Calculated properties

## TaN in P-6m2, interstitial I, most stable site, I takes a site of N and pushes that atom out, I next to 4 N and 6 Ta, host N displaced off the lattice sites
DFT-r2SCAN results
d_min(I-N): 2.29 Å
d_min(I-Ta): 2.42 Å
off-centre distance of iodine from the closest ideal nitrogen site (vacated): 0.06 Å